TASK run on interface-adjacent O vacancy for o-Hf0.5Zr0.5O2(100) on a-SiO2, 5.8 Å from interface 2 in a-SiO2, coordinated by 2 Si (remark: one site in one model; a metastable level in HSE06; the same calculation in HSE06 missed its lab check) finished: thermodynamic transition level (+2/+1) with respect to the valence band maximum of orthorhombic Hf0.5Zr0.5O2 = 0.83 eV, thermodynamic transition level (+1/0) with respect to the valence band maximum of orthorhombic Hf0.5Zr0.5O2 = 0.38 eV